DFT results

compound, symmetry, case, theory, remark, surface energy [J/m²]
BaSr3Pd, No. 107, "(1 0 0)-oriented surface, 9.1 Å film", BLYP, doubtful: it includes the strain energy of another functional's geometry, 0.40
BaNiSn, No. 198, "(1 1 0)-oriented surface, 9.7 Å film", PBEsol, -, 0.78
Cd4AsSe2I, No. 121, "(1 0 0)-oriented surface, 12.4 Å film", PET-OMat-S+D3(BJ) (machine-learned potential), -, 0.46
Ca4La2As3O2, No. 139, "(1 0 1)-oriented surface, 8.9 Å film", r2SCAN, -, 0.83